Computed values

| compound | space group | case | functional | remark | surface energy [J m⁻²] |
|---|---|---|---|---|---|
| Cu2NiPd(11-20) surface | #166 | film 7.8 angstroms in thickness | HSE | doubtful: it includes the strain energy of another functional's geometry | 1.46 |
| HgCd4S3Se2(010) surface | #160 | film 8.4 angstroms in thickness | PET-MAD-S 1.6 (machine-learned potential) | - | 0.35 |
| HgCd4SeTe4(010) surface | #8 | film 4.5 angstroms in thickness | r²SCAN+D3(BJ)+SOC | doubtful: it includes the strain energy of another functional's geometry | 0.30 |
| In4CuNi(101) surface | #123 | film 10.7 angstroms in thickness | HSE | doubtful: it includes the strain energy of another functional's geometry | 0.91 |
| MoTaO4(110) surface | #109 | film 7.3 angstroms in thickness | r²SCAN+D3(BJ)-ATM | - | 1.58 |
| AgTeSe4(110) surface | #13 | film 7.9 angstroms in thickness | HSE | doubtful: it includes the strain energy of another functional's geometry | 0.01 |
| Na5Cl4Br(010) surface | #12 | film 4.0 angstroms in thickness | MACE-MPA-0 (machine-learned potential) | - | 0.29 |
| Cs3F2Cl(10-10) surface | #164 | film 11.4 angstroms in thickness | GGA-PBEsol | - | 0.31 |
| RuCr2V3(110) surface | #123 | film 8.2 angstroms in thickness | HSE | doubtful: it includes the strain energy of another functional's geometry | 3.44 |
| AlHg2AgSe4(100) surface | #121 | film 6.0 angstroms in thickness | HSE | - | 0.28 |
| Ag2CaSe2(11-20) surface | #164 | film 4.3 angstroms in thickness | r²SCAN+D4 | doubtful: it includes the strain energy of another functional's geometry | 0.61 |
| Rh5Hf4Sc(110) surface | #123 | film 4.6 angstroms in thickness | r²SCAN+SOC | doubtful: it includes the strain energy of another functional's geometry | 1.60 |
| RhRu4(10-11) surface | #164 | film 9.3 angstroms in thickness | r²SCAN | - | 3.22 |
| SnCu2MgSe4(110) surface | #31 | film 10.6 angstroms in thickness | GGA-PBEsol | - | 0.30 |
| InMg2N(11-20) surface | #194 | film 8.0 angstroms in thickness | GGA-PBEsol | - | 1.18 |
| Nb6VPt | I4/mmm | (100) surface, 9.1 Å film | r²SCAN | - | 2.29 |
| Bi2CeLi3(10-10) surface | #164 | film 12.1 angstroms in thickness | HSEsol | doubtful: it includes the strain energy of another functional's geometry | 0.94 |
| Bi6Y5La(010) surface | #12 | film 20.0 angstroms in thickness | SOGGA | doubtful: it includes the strain energy of another functional's geometry | 1.09 |
| CdPb3S2Se2(11-20) surface | #166 | film 8.3 angstroms in thickness | r²SCAN | - | 0.26 |
| Zr4ZnGa | P4/mcc | (101) surface, 6.1 Å film | PET-MAD-S 1.6 (machine-learned potential) | - | 1.81 |
| MgCd3STe3 | P3m1 | (11-20) surface, 8.9 Å film | N12-SX | doubtful: it includes the strain energy of another functional's geometry | 0.15 |
| MnBaP(100) surface | #129 | film 9.4 angstroms in thickness | SevenNet-l3i5 (machine-learned potential) | - | 0.38 |
| Rb5ClI4(001) surface | #71 | film 12.7 angstroms in thickness | WC | doubtful: it includes the strain energy of another functional's geometry | 0.22 |
| SnIn8(001) surface | #139 | film 7.5 angstroms in thickness | r²SCAN | - | 0.31 |
| Nb5Ti(100) surface | #65 | film 4.6 angstroms in thickness | HSEsol | doubtful: it includes the strain energy of another functional's geometry | 2.35 |
| PdAu2Sn4 | C2/m | (010) surface, 6.3 Å film | vdW-DF3-opt2 | doubtful: it includes the strain energy of another functional's geometry | 0.89 |
| Mg4Zr5 | I4/mmm | (100) surface, 18.8 Å film | EAM (force field) | - | 1.39 |
| HfIn2Cl2Br4(001) surface | #12 | film 11.9 angstroms in thickness | HSE | - | 0.03 |
| MnCoNi2 | I4/mmm | (100) surface, 6.9 Å film | PET-OMat-S (machine-learned potential) | - | 2.28 |
| Al2AsBi | I-42d | (110) surface, 6.4 Å film | GGA-PBEsol | - | 0.63 |
| ZnFrI3(010) surface | #36 | film 22.1 angstroms in thickness | PET-MAD-S 1.6+D3(BJ) (machine-learned potential) | - | 0.17 |
| Sc3Se2S(001) surface | #71 | film 11.4 angstroms in thickness | r²SCAN | - | 0.74 |